crystal  space group  theory  net magnetization [μ_B/atom]  experimental value
rhombohedral TiCl₂ (titanium dichloride)  R3̄m  HSE06+D3  0.00  -
rhombohedral Fe₂MnNiO₆  R3  r2SCAN+U  0.10  -
tetragonal Ga₂MgY₂  P4/mbm  r2SCAN  0.00  -
tetragonal IrOsSb₂Ta₂  I4̄2d  PBE  0.00  -
CeTaO4  Cmc21  r2SCAN  0.17  -
cubic FeIK₂O₆  Fm3̄m  r2SCAN+U  0.00  -
Sr2ZrTiO6  I4/m  r2SCANh  0.00  -
hexagonal FeO₅ScZn₂  P6₃/mmc  r2SCAN+U  0.00  -
trigonal O₆PbTi₂  P3̄1m  HSEsol  0.00  -
hexagonal Co₂As (dicobalt arsenide)  P6̄2m  r2SCAN  0.37  -
MnPtF6  R-3  PBE  0.00  -
tetragonal MgSnN₂ (magnesium tin nitride)  I4̄2d  r2SCAN  0.00  -
cubic elpasolite F₆LuNaRb₂  -  r2SCAN  0.00  -
orthorhombic FeO₃V  Pna2₁  r2SCAN+U  0.00  FeO3V (phase not stated): saturation moment per atom 0.03 μB (4.2 K, at 11 kG, weak net moment, vibrating coil magnetometer)
orthorhombic KMn₃O₆  Cmcm  r2SCAN+U  0.00  -
monoclinic Bi₂F₇Rb  C2/m  r2SCAN+rVV10  0.00  -